Computed values

| Crystal | System | Theory | Remark | Result |
|---|---|---|---|---|
| one Y atom on free-standing monolayer 1H-MoTe2 with O in place of one Te of the upper face | where it lands from above | r2SCAN+rVV10 | this method missed its lab check | height above the sheet's mid-plane 2.76 Å |
| one V atom on suspended single-layer 1H-MoTe2 with one O substituting for Te on the upper side | activated state for permeation through the membrane | r2SCAN+rVV10 | - | height above the sheet's mid-plane -2.27 Å; Bader charge of V 0.87 e; Hirshfeld moment of V 2.25 μB; net spin moment 3 μB; shortest V-Te distance 2.49 Å; shortest V-Mo distance 2.50 Å |
| one Cd atom on free-standing monolayer 1T-HfS2 with one S vacancy in the upper face | where it lands from below | r2SCAN+rVV10 | this method missed its lab check | height above the sheet's mid-plane -4.30 Å |
| atomic hydrogen (one atom) on freestanding 1L 1H-MoS2 with one vacancy in the top S sublayer | where it ends up when dropped from above | r2SCAN+rVV10 | - | height above the sheet's mid-plane 0.93 Å; Bader charge of H -0.40 e; magnetic moment in the PAW sphere of H 0.01 μB; shortest distance from the guest H to the sheet's Mo 2.00 Å; largest displacement of an atom of the sheet 0.08 Å; net spin moment 1 μB |